{"formula": "HgCdO2 (11-1)/TiO2 (100) (P42/mnm) heterostructure", "xc": "r²SCAN+rVV10 with HSE06 band edges", "valence band lineup (HgCdO2 measured from TiO2) [eV]": 0.565, "conduction band lineup (HgCdO2 measured from TiO2) [eV]": -0.959}
{"formula": "Ta2N (0001) covered by SrPd5 (10-10), fit 3", "xc": "r²SCAN+rVV10", "interface separation energy [J/m2]": 5.07, "shortest interatomic distance across the interface [Å]": 2.40, "work function difference (SrPd5 minus Ta2N) [eV]": 0.443}
{"formula": "InAl2P3", "sg": "Imm2, #44", "xc": "HSE", "calculated smallest direct band-gap energy Eg,dir [eV]": 2.32, "calculated SOC-corrected band gap [eV]": 2.19}
{"formula": "rhombohedral Al2O3 (01-12)/AlF3 (01-12) heterostructure", "xc": "r²SCAN+rVV10 with HSE06 band edges", "valence band lineup (Al2O3 measured from AlF3) [eV]": 2.19, "conduction band lineup (Al2O3 measured from AlF3) [eV]": -0.365}